According to r²SCAN+rVV10, SiH4 on clean TaC(100) (undissociated, 0.78 molecules/nm²) has a minimum H-Ta distance between adsorbate H and surface Ta of 1.97 Å, a minimum Si-C distance between adsorbate Si and surface C of 1.82 Å and a maximum adsorption-induced Si–H bond length change of 0.242 Å.

According to vdW-DF2, atomic H adsorbed on bare cubic TaN(100), distorted (coverage 0.65 per nm²) (remark: distant slab atoms move, so it may depend on the cell's size; the thin slab distorts; the surface is metastable, as it has a lower form) has a minimum H-Ta distance between adsorbate H and surface Ta of 1.79 Å.